the aqueous conversion of [Sn(NH3)(H2O)5]²⁺ (distorted pentagonal pyramidal, singlet) to [Sn(NH3)(H2O)4]²⁺ (square pyramidal, singlet), balanced by liquid water
functional: r2SCAN-D4/SMD//B3LYP-D4 with no outer waters
remark: not checked against measurements
standard Gibbs energy change at 25 °C: -2.6 kJ/mol

near-interfacial V_O defect with one H atom added, a-Al₂O₃ on a-InGa₃Zn₂O₈, 0.8 Å into the amorphous InGa3Zn2O8 from interface 2
functional: HSE
remark: one site in one model; shallow levels aren't counted; the passivant doesn't stay bonded at the defect; includes a wider rearrangement of the stack
stable charge across the gap of amorphous InGa3Zn2O8: 3 e

the bcc W(110) / 4 atomic planes of bcc Ta(110) / fcc Cu(111) junction, listed from the bottom up, matched at 7:7:9 surface cells, strained by up to 3.8%, each crystal's close-packed rows turned from the last one's by 0° then 6°
functional: LAK + Landauer transport
remark: the same calculation in r2SCAN missed its lab check on sharp joins of pure metals; an idealized interface
specific resistance: 4.61 fΩ m²
mean electron reflection probability (incident from the lower W): 74.8 %
mean electron reflection probability (incident from the upper Cu): 84.5 %
Landauer conductance per area: 0.1726 ×10¹⁵ S/m²

Si, S_Si–C_Si center, charge +1, spin 1/2, about C3v symmetry, nucleus: Si with 1 C at 1.91 Å and 3 Si at 2.37 to 2.41 Å, 1.91 Å from the atom with the most spin, mean of 3 alike
functional: PBEsol on HSE06 geometries
remark: sensitive to the k-mesh
net spin on the atom (in its Voronoi cell): 0.011 electrons

first transition state in the aqueous oxidation of the Si-Si bond of Si(SiH3)F2-SiH3 (a cluster model of silicon) by Cl2, 3 further explicit waters, etchant at 1 mol/L, multistep oxidation; at this point: Si-O forms and H transfer
functional: B3LYP-D4/C-PCM
Si-Si distance (bond to the leaving group): 2.378 Å
magnitude of the imaginary frequency: 55 cm-1
Si-O distance (forming bond): 1.956 Å
angle between the forming bond and the bond to the leaving group: 156 degrees

aqueous Si–N bond cleavage in Si(NHSiH₃)₃-NH₂ (Si3N4 cluster model) by H2O with the assistance of HF, 3 further explicit waters, etchant at 1 mol/L, associative path
functional: PBE0-D3(BJ)/SMD//B3LYP-D4
remark: this method missed its lab check; ωB97M-V's Si-N barriers are far below those from measured etch rates
Gibbs energy barrier at 25 °C (largest rise from the reactants or any minimum reached first, even off the path): 78.2 kJ/mol
log10 of the Eyring rate per bond in s⁻¹ (25 °C, 1 mol/L of etchant): -0.9

cubic NiAl (space group Pm-3m, no. 221), unsupported 1.21-nm-thick nanosheet with (110) faces, made, 6 atomic layers
functional: PBEsol on rescaled r2SCAN geometries
remark: not checked against measurements
excess energy over the bulk crystal (0 K): 0.218 eV/atom
excess energy per nominal surface area (0 K): 1.81 J/m²

clean (110) facet of W, reaction SiMe2Cl2 → SiC2H6* + Cl* + Cl* (in which further bonds part too; SiMe2Cl2 = dichlorodimethylsilane), 1.13 nm² cell, gas at 10 Pa
functional: transition-state theory on rev-vdW-DF2//r2SCAN+rVV10
remark: this method missed its lab check on sticking probabilities; other bonds change too
log10 of the net rate per site in s⁻¹, ignoring competing reactions (150 °C): 2.8
log10 of the net rate per site in s⁻¹, ignoring competing reactions (250 °C): 2.2
log10 of the net rate per site in s⁻¹, ignoring competing reactions (350 °C): 1.9
log10 of the net rate per site in s⁻¹, ignoring competing reactions (450 °C): 1.6

wurtzite-type AlN, (0001) film at +3% biaxial strain
functional: r2SCAN+rVV10
remark: this method missed its lab check
electromechanical coupling kt²: 15.2 %

a-Si₂N₂O with NH₂, OH and NH surface densities of 1.7, 3.4 and 3.4 nm⁻², GeH4 adsorbed, 1.18 nm² cell
functional: transition-state theory on ωB97M-V//r2SCAN+rVV10
remark: not checked against measurements; one patch of a glass that a learned potential made; the slab has a lower form
Arrhenius activation energy of molecular desorption (250 °C): 0.22 eV
log10 of the rate constant of molecular desorption in s⁻¹ (150 °C): 11.6
log10 of the rate constant of molecular desorption in s⁻¹ (250 °C): 12.1
log10 of the rate constant of molecular desorption in s⁻¹ (350 °C): 12.4
log10 of the rate constant of molecular desorption in s⁻¹ (450 °C): 12.6

cubic GaAs (space group F-43m, no. 216), in tension along [111], other stresses relaxed
functional: r²SCAN
Young's modulus (at small strain): 140 GPa

CH₃_ad → CH₂_ad + H_ad on Rh(111) with a pre-existing CH₃ adlayer of density 6.0 nm⁻², 1.01 nm² cell
functional: RPBE//rev-vdW-DF2
remark: the search may have missed a lower arrangement of the layer
activation barrier from the adsorbed reactant: 0.23 eV
reverse activation barrier from the separately adsorbed products: 0.50 eV
energy of the transition state less that on the clean surface, both relative to the gas: 0.06 eV

cubic RuAl (space group Pm-3m, no. 221), unsupported 0.78-nm-thick nanosheet with (111) faces, made, 9 atomic layers, both faces Al-terminated, with 6.5 Cl atoms/nm² adsorbed in an ordered layer on the top face
functional: r²SCAN
relaxed interlayer spacing (layers 1 and 2 from the top): 0.658 Å
relaxed interlayer spacing (layers 2 and 3 from the top): 0.977 Å
relaxed interlayer spacing (layers 3 and 4 from the top): 0.835 Å

surface obtained by adsorbing 6.8 HBr per nm² on the bare (111) face of bixbyite-structured In₂O₃, reaction HBr(g) → HBr(surface, split or whole), 1.78 nm² cell
functional: r2SCAN+rVV10
remark: not checked against measurements; a rebuilt layer, which a real surface needn't reach
mean reaction energy (from zero up to this coverage): -1.85 eV
mean reaction energy (from 5.1 per nm² up to this coverage): -1.40 eV

the reaction cyclo[CCCCHCH]* → CCHCHCC* on Sc/Si-terminated ScSi(010) (axes c < a < b)
functional: r2SCAN+rVV10//rev-vdW-DF2
remark: not checked against measurements
reaction energy (each species adsorbed separately): 0.88 eV

a-HfO₂ with a surface OH coverage of 6.7 per nm², reaction O-H* + HfCl4 → O-HfCl3* + HCl at a full inhibitor layer of trimethoxy(propyl)silane (bound by Si(nPr)(OMe)3 + H* → SiC5H13O2* + CH4O; 2.5 per nm²), less one molecule per cell,, 1.19 nm² cell
functional: r2SCAN+rVV10
remark: not checked against measurements; one patch of a glass that a learned potential made
transition-state energy (relative to the separated reactants): -1.03 eV
activation barrier (from the adsorbed state): 0.68 eV
shift of the transition-state energy by the inhibitor (inhibited less uninhibited surface, each at its best site): 0.61 eV
reaction energy (from the separated reactants to the adsorbed products): -1.42 eV
reaction energy (from the separated reactants to the separated products): -0.98 eV

an interstitial N2 molecule in amorphous In-Ga-Zn oxide (In:Ga:Zn = 3:2:1), at a site beside a void where it rests at charge 0 as an N2 molecule, with N bonded to Zn at 2.43 Å, and N bonded to no metal, Fermi level at the conduction band minimum, against N2 gas
functional: HISS
remark: a learned potential made the glass; not checked against measurements; without dispersion; one site in one model
formation energy (charge 0): 1.37 eV

a-InGaZnO₄ with a surface OH coverage of 6.9 per nm², reaction Ru(tmm)(CO)3 → Ru(tmm)(CO)2* + CO (Ru(tmm)(CO)3 = tricarbonyl(trimethylenemethane)ruthenium) at a full inhibitor layer of (dimethylamino)trimethylsilane (bound by SiMe3(NMe2) + H* → SiC3H9* + C2H7N; 3.4 per nm²), 1.16 nm² cell, gas at 10 Pa
functional: transition-state theory on optB88-vdW//r2SCAN+rVV10
remark: not checked against measurements; a structure isn't fully relaxed; from a constrained structure, not a true saddle; one patch of a glass that a learned potential made; the slab has a lower form; with estimated vibrations
log10 of the rate constant of the reaction from the adsorbed state in s⁻¹ (250 °C): -23.9

amorphous phase of In-Ga-Zn-O with 10:1:1 cation stoichiometry, O atom (bonded to 3 In and 1 Zn; 2.47 Å from the defect) at an O vacancy holding one H (charge -1; as H on metal; the missing O was bonded to 3 In and 1 Zn; nearest metals In at 1.7 Å, In at 2.0 Å, In at 2.3 Å, In at 3.5 Å and In at 3.9 Å)
functional: r²SCAN
remark: not checked against measurements; a learned potential made the glass; it may ionize in a larger cell; metals trap two of the electrons, and in HSE06 such forms are almost never as stable as charge +1; without the cell's charged background, about 0.2 eV higher per unit of positive charge; with the core hole its sign may differ
initial-state O 1s binding-energy shift (relative to its element's mean in the defect-free film): -0.32 eV
initial-state O 1s binding-energy shift (relative to the same atom without the defect): -0.04 eV

the gas-phase reaction Al(CH3)3 + cyclo[OSiH2OSiH2OSiH2OSiH2] → Al(OSiH2OSiH2OSiH2OSiH2CH3)(CH3)2, second reactant: a molecular model of a siloxane ring of four Si; surface modeled: silica
functional: transition-state theory with Eckart tunneling on r2SCAN-D4//ωB97X-D3(BJ)
remark: not checked against measurements
log10 of the rate constant in cm³ molecule⁻¹ s⁻¹ (100 °C, high-pressure limit): -19.5
log10 of the rate constant in cm³ molecule⁻¹ s⁻¹ (200 °C, high-pressure limit): -18.8
log10 of the rate constant in cm³ molecule⁻¹ s⁻¹ (300 °C, high-pressure limit): -18.2
log10 of the rate constant in cm³ molecule⁻¹ s⁻¹ (400 °C, high-pressure limit): -17.8

dissociation step *CH₃CH₂C(O)CCHCHC → *CH₃CH₂CO + *CCHCHC on the (0001) facet of Co
functional: optB88-vdW//rev-vdW-DF2
remark: not checked against measurements
reaction energy (each species adsorbed separately): 0.25 eV

conversion of [Ni(H₂O)₆]²⁺ to dissolved [Ni(C₄H₅NO₄)(H₂O)₃] in water with uptake of one C₄H₅NO₄²⁻ and loss of 3 H₂O, ligand, in any protonation state: iminodiacetate
functional: PBE0-D3(BJ)/SMD//B3LYP-D4 with no outer waters
remark: the same calculation in ωB97M-V/SMD missed its lab check; the method's mean absolute error on like measurements is 8.8 log units
log10 of the binding constant at 25 °C: 23.1

amorphous SiO₂ surface at a coverage of 4.1 OH per nm², C atom (in a molecule with no bond to the surface; bonded to 3 H and Hf; C-Hf 2.24 Å) of intact adsorbed HfCp2Me2, coverage 0.69 per nm²
functional: r2SCAN ΔSCF on r2SCAN+rVV10 geometries
remark: not checked against measurements; one small patch, and a learned potential made the glass; the surface is metastable, as it has a lower form
core-level C 1s binding-energy shift (relative to C bonded to 3 H and Hf in gaseous HfCp2Me2): -0.47 eV
initial-state part of the C 1s shift (relative to C bonded to 3 H and Hf in gaseous HfCp2Me2): 0.35 eV
final-state (screening) part of the C 1s shift (relative to C bonded to 3 H and Hf in gaseous HfCp2Me2): -0.82 eV

the gas-phase dissociative ionization e⁻ + nBuOH → CH3CH2CH2CHOH + H⁺ + 2 e⁻, parent molecule: 1-butanol
functional: r2SCAN-D4//ωB97X-D3(BJ)
thermochemical threshold energy at 0 K: 17.37 eV

hexagonal La₂O₃, migration of the potassium interstitial, path: the lowest for long-range travel within one plane, charge +1
functional: HSE
remark: not checked against measurements
lowest principal value of the saddle's elastic dipole less the ground state's orientation average (positive if it expands the crystal): -1.5 eV
middle principal value of the saddle's elastic dipole less the ground state's orientation average (positive if it expands the crystal): 5.1 eV
highest principal value of the saddle's elastic dipole less the ground state's orientation average (positive if it expands the crystal): 25.0 eV

HCOOH/(2×2)-O/Ir(111) with a quarter monolayer of fcc-site O, coverage 0.98 per nm², intact
functional: r2SCAN+rVV10
net Bader charge on the adsorbate: 0.08 e
work function change on adsorption: -0.72 eV

Al(CH₃)₃* + CuI* -> Al(CH₃)₃I* + Cu* on Al-terminated θ-CuAl₂ (001)
functional: harmonic transition-state theory on optB88-vdW//rev-vdW-DF2
remark: the same calculation in rev-vdW-DF2 missed its lab check on barriers; only an estimate, as no saddle converged; further bonds break past the saddle
log10 of the forward rate constant in s⁻¹ (200 °C, per site at unit coverages): 4.4
log10 of the forward rate constant in s⁻¹ (300 °C, per site at unit coverages): 5.7
log10 of the forward rate constant in s⁻¹ (400 °C, per site at unit coverages): 6.5

wurtzite BeO with 41.7% Mg on the cation sublattice, stress-free, one quasi-random Be28Mg20O48 cell
functional: r²SCAN
remark: the same calculation in HSE06 missed its lab check
calculated band gap (counting any defect levels): 5.43 eV

amorphous indium-zinc oxide (1:3 In:Zn), 12 non-hydroxyl O atoms (those within 4 Å of the defect) at interstitial H (charge -1; as a hydroxyl; nearest metals Zn at 2.3 Å, Zn at 2.4 Å, Zn at 2.5 Å, Zn at 2.7 Å and Zn at 2.9 Å)
functional: r²SCAN
remark: not checked against measurements; a learned potential made the glass; it may ionize in a larger cell; metals trap two of the electrons, and in HSE06 such forms are almost never as stable as charge +1; includes a lasting rearrangement of the glass; without the cell's charged background, about 0.2 eV higher per unit of positive charge
mean initial-state O 1s binding-energy shift (relative to the same atoms without the defect): 0.06 eV

aqueous cleavage of the Si-Si bond of SiH-Si under the dimer of a nine-atom cage cut from Si(100) and capped with H (a cluster model of silicon) by HF, 3 further explicit waters, etchant at 1 mol/L, direct path with no adduct
functional: ωB97M-V/SMD//B3LYP-D4
remark: this method missed its lab check; rough, as its top isn't a saddle
gas-phase electronic part of the Gibbs energy barrier at 25 °C: 134.0 kJ/mol
continuum solvation part of the Gibbs energy barrier at 25 °C: -66.7 kJ/mol
zero-point part of the Gibbs energy barrier at 25 °C: -1.2 kJ/mol
thermal enthalpy part of the Gibbs energy barrier at 25 °C: 2.6 kJ/mol
entropic (-TΔS) part of the Gibbs energy barrier at 25 °C: 45.8 kJ/mol

polar dissociation of an isolated FeF(CO) molecule to FeF⁻ and CO⁺ by electron impact
functional: PBE0-D3(BJ)//ωB97X-D3(BJ)
remark: not checked against measurements
thermochemical threshold energy at 0 K: 14.05 eV

adsorbed AlI₃ on Al/Ir-terminated IrAl(110)
functional: rev-vdW-DF2
zero-point energy change on adsorption: 0.01 eV
net Bader charge on the adsorbate: 0.40 e
work function change on adsorption (one adsorbate per 1.02 nm²): 0.05 eV
highest harmonic wavenumber of the adsorbate: 411 cm-1